Simulation summary

DFT (r2SCAN) gives ZrAgSn (space group Pnma) a density of states at the Fermi level of 0.38 per eV per atom.